Simulation summary

- CuNb<sub>2</sub>Sb<sub>3</sub> (copper niobium antimonide) (space group P-4m2, no. 115): LDA lowest zone-center optical phonon frequency (negative if imaginary) 92.93 cm-1
- Ge5SSeTe3 (space group Cm, #8), under biaxial strain of -1% in the (001) plane: PBEsol lowest zone-center optical phonon frequency (negative if imaginary) 44.90 cm-1
- Hg<sub>3</sub>Zn<sub>2</sub>Te<sub>5</sub> (mercury zinc telluride) (space group I-4m2, no. 119), -2.4% [001] uniaxial strain: PBEsol lowest zone-center optical phonon frequency (negative if imaginary) 19.75 cm-1
- Mo<sub>2</sub>Co<sub>3</sub>Cu intermetallic (space group R-3m, no. 166): SevenNet-l3i5 (machine-learned potential) lowest zone-center optical phonon frequency (negative if imaginary) 26.76 cm-1
- Ta<sub>2</sub>CrFe intermetallic (space group Fm-3m, no. 225), (001) biaxial strain, ε<sub>∥</sub> = +3%, ε<sub>⊥</sub> = 0: r²SCAN lowest zone-center optical phonon frequency (negative if imaginary) 149.9 cm-1
- MgCdZn4S6 (space group Pmm2): PET-OMat-S+D3(BJ) (machine-learned potential) lowest zone-center optical phonon frequency (negative if imaginary) 43.11 cm-1, average lattice thermal conductivity at 300 K 10.49 W/mK, mean κ<sub>lat</sub> of the monoisotopic crystal at T = 300 K 11.00 W/mK
- YInTe2 (space group R-3m): PBEsol lowest zone-center optical phonon frequency (negative if imaginary) 59.31 cm-1
- Mo<sub>2</sub>SeTe<sub>3</sub> (space group Pm, no. 6), uniaxial [100] strain of +3%, laterally clamped: r²SCAN+D3(BJ) lowest zone-center optical phonon frequency (negative if imaginary) 96.21 cm-1
- V<sub>2</sub>MoCr intermetallic (space group Fm-3m, no. 225), +1.5% [110] uniaxial strain: r²SCAN lowest zone-center optical phonon frequency (negative if imaginary) 238.0 cm-1
- Lu<sub>2</sub>CoNi<sub>3</sub> intermetallic (space group R-3m, no. 166): PET-OMat-S (machine-learned potential) lowest zone-center optical phonon frequency (negative if imaginary) 110.8 cm-1
- CaCu<sub>2</sub>S<sub>4</sub>Si (space group I-42m, no. 121): LDA lowest zone-center optical phonon frequency (negative if imaginary) 52.53 cm-1
- Ba<sub>2</sub>InO<sub>6</sub>P (space group Fm-3m, no. 225), same cell size and shape as Ba<sub>2</sub>InSbO<sub>6</sub>: SevenNet-0 (machine-learned potential) lowest zone-center optical phonon frequency (negative if imaginary) -316.8 cm-1